reaction Ir(EtCp)(chd)* → Ir(cyclo[CH2CHCHCHCHCH])(EtCp)* + H* on Ir(111) precovered with 3.7 NH per nm², 1.61 nm² cell, chd: 1,3-cyclohexadiene by rev-vdW-DF2 (remark: this method missed its lab check on clean surfaces' barriers; the layer has a lower arrangement that the search missed; the search may have missed a lower arrangement of the layer; any barrier to entering the layer is left out) → energy of the transition state relative to the gas-phase reactant 0.04 eV
dissociation of adsorbed HCOOH into adsorbed COOH and H on CO-precovered Mo(321) (9.0 CO per nm²), 1.11 nm² cell by r2SCAN+rVV10//rev-vdW-DF2 (remark: the same calculation in rev-vdW-DF2 missed its lab check on clean surfaces' barriers; the layer has a lower arrangement that the search missed; the layer rearranges into a higher form than its reference, and a lower one may exist; the search may have missed a lower arrangement of the layer; any barrier to entering the layer is left out) → energy of the transition state relative to the gas-phase reactant -0.79 eV
elementary step N2H4* ⟶ NH2NH* + H* on a Ru(10-15) surface precovered with 2,3-dimethylbutadiene at 1.2 nm⁻², 1.69 nm² cell, dmbd: 2,3-dimethylbutadiene by optB88-vdW//rev-vdW-DF2 (remark: the same calculation in rev-vdW-DF2 missed its lab check on clean surfaces' barriers; any barrier to entering the layer is left out) → energy of the transition state relative to the gas-phase reactant -1.18 eV